First-principles data

| compound | symmetry | system | theory | remark | result |
|---|---|---|---|---|---|
| W3ReSe8 | Pmm2 | Mo substituting for W (site 3 of 3), 1 in 6 | rev-vdW-DF2 | - | ΔE_sub -0.42 eV |
| Zr3C2N | - | (10-10) surface slab, ~8 Å thick ({211} of the parent cubic lattice) | WC | - | electron work function 4.02 eV |
| In2GaAl2P3Sb2 | C2 | - | hybrid DFT (HSE06) | - | calculated Eg 1.33 eV |
| TaMo6(100) surface | I4/mmm, tetragonal | d_slab = 4.7 Å | DFT (PBEsol) | - | DOS within ~0.2 eV of EF 1.146 states/eV per atom |
| TiNiCu2(010) surface | P21/m, monoclinic | d_slab = 3.8 Å | DFT-LDA | - | electron work function 4.55 eV |
| CaCuAl | P31m, trigonal | - | WC | - | DOS within ~0.4 eV of EF 0.538 states/eV per atom |
| Sc8C3NS3 | R-3m | Y substituting for Sc (6-fold site), 1 in 16 | DFT (r2SCAN) | - | ΔE_sub 0.58 eV |
| Pd2SnPbF12 | R-3m, rhombohedral | - | DFT (PBEsol) | - | mh* (harmonic average over directions) 2.719 m0 |
| Mg3Zr | P63/mmc | - | hybrid DFT (HSE06) | - | DOS within ~0.4 eV of EF 0.465 states/eV per atom |
| Ba2TiSnO6 | Amm2, orthorhombic | neutral Sn_{i}, pure-element reservoirs, 30-atom supercell | DFT (PBEsol) | - | E_form 8.92 eV |
| WIr5Al4(110) surface | P4/mmm, tetragonal | d_slab = 4.1 Å | r2SCAN+D3(BJ)-ATM | - | calculated Eg 0.00 eV |
| Fe5Ni6Si | C2/m, monoclinic | neutral Vac_{Fe} (next to 3 Fe, 8 Ni and 1 Si), 24-atom supercell | DFT (r2SCAN) | - | DOS within ~0.4 eV of EF 0.629 states/eV per atom; spin polarization ratio near the Fermi energy -48.88 %; M_tot per cell 33.3 Bohr magnetons; maximum site-projected spin moment 3.175 Bohr magnetons |
| Ru3Ir2NiAl2(110) surface | P4/mmm, tetragonal | d_slab = 9.6 Å | SevenNet-0 (machine-learned potential) | - | surface energy 2.19 J/m^2 |
| Pb4SnSeTe4(11-20) surface | R-3m, rhombohedral | d_slab = 6.7 Å | optB88-vdW | - | electron work function 4.22 eV |
| MnFe3Si4 | R3, rhombohedral | Cr_{Fe}, 1-in-12 replacement | DFT (r2SCAN) | doubtful | ΔE_sub 0.17 eV |
| Ca3Cu4Si2 | C2/m, monoclinic | neutral Si_{i}, 27-atom supercell | hybrid DFT (HSE06) | - | DOS within ~0.4 eV of EF 0.293 states/eV per atom |
| ordered In0.5Al0.5As0.5Sb0.5(11-20) surface | R3m, rhombohedral | d_slab = 6.5 Å | HISS | - | EA 4.57 eV |
| TaSn2PtSe8 | P3m1 | P substituting for Se (site 5 of 8), 1 in 32 | r2SCAN+rVV10 | - | ΔE_sub 0.87 eV |
| Yb6O6Se2S | P-31m, trigonal | - | M11 | - | strong-absorption edge at α = 10 × 10⁴ cm⁻¹ 9.563 eV; 589 nm reflectivity 9.672 %; n(589 nm) 1.903; extinction coefficient k at 589 nm 0.000; n(193 nm) 2.089; extinction coefficient k at 193 nm 0.000 |
| RuSn2 | I4/mcm, tetragonal | W_{Sn}, 25% W doping | TM | - | DOS within ~0.4 eV of EF 0.596 states/eV per atom |
| Cu3InSe4(100) surface | I-42m, tetragonal | d_slab = 8.4 Å | hybrid DFT (HSE06) | - | calculated Eg 0.00 eV |
| caesium tribromide(11-20) surface | R-3m, rhombohedral | d_slab = 12.8 Å | hybrid DFT (HSE06) | - | IP 7.08 eV |
| ordered Y2Se2.5Te0.5 | C2/m, monoclinic | neutral F_{i}, 30-atom supercell | hybrid DFT (HSE06) | doubtful: a missing or small moment may come from starting with too little spin, or none | calculated max. energy gap near EF 1.268 eV; calculated E_gap (HOMO-LUMO) 0.000 eV |
| Pb7SnSe3Te5 | P1, triclinic | neutral Vac_{Pb} (site 6 of 7), pure-element reservoirs, 32-atom supercell | vdW-DF-cx | doubtful: it includes the strain energy of another functional's geometry | E_form 1.72 eV |